Simulation summary

Li2MgSiTe4 in I-4, on the lattice of Li2MgGeTe4
functional: PBEsol
G<sub>H</sub>: 9.67 GPa
aggregate Young's modulus Y (VRH): 25.71 GPa
second-order elastic constant C<sub>11</sub>: 34.16 GPa
second-order elastic constant C<sub>12</sub>: 18.24 GPa
second-order elastic constant C<sub>13</sub>: 22.21 GPa

Ga2AlAsSe3 in Cm
functional: PET-MAD-S 1.6 (machine-learned potential)
G<sub>H</sub>: 26.87 GPa
aggregate Young's modulus Y (VRH): 66.26 GPa
ν<sub>VRH</sub>: 0.233
polycrystalline longitudinal sound velocity: 4.094 km/s
S-wave velocity of the polycrystalline material: 2.416 km/s
elastic-constant Debye temperature T<sub>D</sub>: 273.9 K

Zr<sub>4</sub>N<sub>3</sub> in C2/m
functional: PET-MAD-S 1.6 (machine-learned potential)
G<sub>H</sub>: 117.0 GPa
aggregate Young's modulus Y (VRH): 289.8 GPa
ν<sub>VRH</sub>: 0.239
polycrystalline longitudinal sound velocity: 7.036 km/s
S-wave velocity of the polycrystalline material: 4.122 km/s
elastic-constant Debye temperature T<sub>D</sub>: 564.2 K

CaBaPCl in R3m
functional: PET-MAD-S 1.6 (machine-learned potential)
G<sub>H</sub>: 16.95 GPa
aggregate Young's modulus Y (VRH): 43.42 GPa
second-order elastic constant C<sub>11</sub>: 59.00 GPa
second-order elastic constant C<sub>12</sub>: 23.36 GPa
second-order elastic constant C<sub>13</sub>: 20.60 GPa
second-order elastic constant C<sub>33</sub>: 50.93 GPa